{"formula": "HgZnS2", "sg": "P3m1", "xc": "PET-OMat-S (machine-learned potential)", "atomic volume [A^3/atom]": 23}
{"formula": "(110) Al1 Co1 Cu1 Mn1 surface", "sg": "P4mm, No. 99", "case": "6.3 Å thin film", "xc": "DFT-PBE", "remark": "not the ground state", "calculated VBM–CBM gap [eV]": 0.0}
{"formula": "In2 S1 Se2", "case": "two-dimensional (2D) nanosheet", "xc": "vdW-DF-cx", "remark": "doubtful", "ionisation energy [eV]": 6.3}
{"formula": "(11-20) C1 Mo1 N1 Ta1 surface", "sg": "P-6m2, No. 187", "case": "7.3 Å thin film", "xc": "DFT (r2SCAN)", "vacuum work function [eV]": 3.9}
{"formula": "PbAl₂O₄ (lead aluminate)", "sg": "Ama2, No. 40", "xc": "DFT-PBEsol", "calculated VBM–CBM gap [eV]": 3.9}
{"formula": "Br4 Nb2 S3 Se1", "sg": "Cm, No. 8", "case": "two-dimensional (2D) nanosheet, 2-layer", "xc": "HSE06@PBE", "E_vac − E_CBM [eV]": 3.7}
{"formula": "Y4SeSTe4", "sg": "Imm2", "case": "Bi substituting for Te (site 1 of 2), 1 in 12", "xc": "DFT (LDA)", "remark": "doubtful: it relaxed to a cell whose proportions differ from the given one's by over 8%", "total magnetic moment per cell [μ_B]": 0.557, "highest spin moment of any atom [μ_B]": 0.115}
{"formula": "(010) Fe1 Hf1 Si1 surface", "sg": "Pnma, No. 62", "case": "3.9 Å thin film", "xc": "DFT-PBE", "remark": "doubtful", "density of states within about 0.2 eV of the Fermi energy [states/eV per atom]": 1.038}
{"formula": "Cd1 Hg1 Te3 Zn1", "sg": "Cm, No. 8", "xc": "HSE06@PBE", "calculated VBM–CBM gap [eV]": 0.9}
{"formula": "(010) ordered CoSi₀.₂₅Ge₀.₇₅ surface", "sg": "Cm, No. 8", "case": "5.5 Å thin film", "xc": "DFT-PBE", "vacuum work function [eV]": 4.5}
{"formula": "NaLaCd4P4", "sg": "P2/m", "case": "(100) surface, 21.0 Å film", "xc": "DFT-PBE", "E_vac − E_CBM [eV]": 3.3}
{"formula": "NaYS2", "sg": "R-3m", "xc": "DFT-PBEsol", "static dielectric constant κ": 13}
{"formula": "C1 N2 Nb2 V1", "sg": "I4/mmm, No. 139", "xc": "PET-OMat-S (machine-learned potential)", "polycrystalline shear modulus in the Voigt-Reuss-Hill approximation [GPa]": 130.0, "polycrystalline Young's modulus (Hill) [GPa]": 334.6, "stiffness matrix element C11 [GPa]": 484.3, "stiffness matrix element C12 [GPa]": 270.7, "stiffness matrix element C13 [GPa]": 116.5, "stiffness matrix element C33 [GPa]": 422.1}
{"formula": "Mg2ClBr3", "sg": "P2/m", "case": "sheet, 1 layer", "xc": "HSE06@PBE", "E_vac − E_CBM [eV]": 2.0}
{"formula": "(0001) ω-hafnium surface", "case": "16.2 Å thin film", "xc": "MS2", "density of states within about 0.2 eV of the Fermi energy [states/eV per atom]": 0.703}
{"formula": "Mo1 N4 Ta1 W2", "sg": "P3m1, No. 156", "xc": "DFT-PBE", "bulk modulus [GPa]": 354}
{"formula": "C6 Si5 Sn1", "sg": "Cm, No. 8", "case": "v_C× defect (site 5 of 6), vs. pure elements, 24 atoms/cell", "xc": "PW91", "remark": "doubtful: it includes the strain energy of another functional's geometry", "ΔEf [eV]": 4.2}
{"formula": "FeB₄ (iron tetraboride)", "sg": "Pnnm, No. 58", "case": "(001) slab, 9.0 Å thin film", "xc": "DFT-PBE", "remark": "doubtful", "vacuum work function [eV]": 5.4}
{"formula": "(100) B19 TiPt surface", "case": "4.6 Å thin film", "xc": "DFT-PBE", "density of states within about 0.2 eV of the Fermi energy [states/eV per atom]": 1.559}
{"formula": "SnF₂ (stannous fluoride)", "sg": "P4₁2₁2, No. 92", "case": "(001) slab, 6.3 Å thin film", "xc": "HSE06@PBE", "calculated VBM–CBM gap [eV]": 3.8}
{"formula": "PbCl2", "sg": "Fm-3m", "case": "neutral Cu interstitial, 24-atom cell, Cl-rich", "xc": "DFT-PBEsol", "ΔEf [eV]": 2.5}
{"formula": "B4 Ga1 P5", "sg": "Cm, No. 8", "xc": "DFT-PBEsol", "unit-cell parameter a [Å]": 11.00, "unit-cell parameter b [Å]": 3.301, "lattice constant c [Å]": 8.165}
{"formula": "(100) orthorhombic perovskite sodium antimonate surface", "case": "11.0 Å thin film", "xc": "DFT (r2SCAN)", "specific surface energy [J/m2]": 1.5}
{"formula": "Ti2AlN", "sg": "P63/mmc", "case": "neutral N vacancy, 32-atom cell, from the pure elements", "xc": "DFT-PBEsol", "ΔEf [eV]": 5.0}